Calculated properties

* C2H6N8O3Pb (P21/c): r2SCAN+rVV10 rigidity modulus 9.0 GPa, E-modulus 24.6 GPa, Poisson's ratio (μ) 0.37, theoretical density 3.19 g cm⁻³, bulk modulus B 26.0 GPa, A^U 3.6
* ScPd9Zn2 (P4/mmm): r²SCAN elastic stiffness C11 192 GPa, elastic stiffness C12 152 GPa, elastic stiffness C13 151 GPa, elastic stiffness C33 193 GPa, elastic stiffness C44 72.5 GPa, elastic stiffness C66 71.0 GPa
* BiNiCrO5 (P-1): r2SCAN+U linear pressure coefficient of Eg 9.5 meV/GPa, calculated V(dE_g/dV) -0.64 eV, calculated direct-gap volume deformation potential aV -0.42 eV, logarithmic derivative of the magnetic moment with respect to volume 0.13, bulk modulus B 67.2 GPa
* C22H34N2Ni2O20 (P-1): r2SCAN+rVV10 closest H–O contact distance 0.98 Å, closest N–H contact distance 1.04 Å, closest H–C contact distance 1.08 Å, closest C–O contact distance 1.26 Å, C–C nearest-neighbor distance 1.39 Å, closest Ni–O contact distance 2.02 Å
* Tl2CdMoF6 (Fm-3m): r2SCAN+U size of the spin moment per molybdenum atom with spin-orbit interaction included 1.79 μB, total spin mag. moment incl. SO coupling 3.32 μB per formula unit
* Ag4HgSi2S7 (Cc): r2SCAN + SOC magnitude of the valence-band spin splitting 4 meV, CB spin splitting 0.00 meV
* SrCaInAl (F-43m): r²SCAN mean Sr Bader volume 20.7 Å^3, mean Ca Bader volume 16.1 Å^3, mean In Bader volume 41.9 Å^3, mean Al Bader volume 39.4 Å^3
* SrAgSbSe3 (P21/m): r2SCAN+rVV10 mean Ag Bader volume 19.4 Å^3, mean Sr Bader volume 19.6 Å^3, mean Sb Bader volume 21.5 Å^3, mean Se Bader volume 32.1 Å^3
* Sr2RhGa3 (P63/mmc): r²SCAN width of the hyperbolic region 0.00 eV, mean interband ε″ (800–2500 nm) 29
* RaZr(PO4)2 (C2/m): r²SCAN Eg (r2SCAN, no SOC) 4.97 eV
* SmPdSi (Pnma): r²SCAN B0 108 GPa
* Ag2AlBS4 (I-4): r²SCAN average electron effective mass 0.27 m_0